Computed values

InGa3Se2S2 (P3m1)
functional: rev-vdW-DF2
magnetic moment: 0.00 μB/atom